Calculated properties

compound, symmetry, system, theory, computed band gap [eV]
ordered Ge₀.₇₅Sn₀.₂₅, P3̄m1, "(101̄0) slab, 7.2 Å layer with hydrogen surface passivation", GGA-PBEsol, 0.6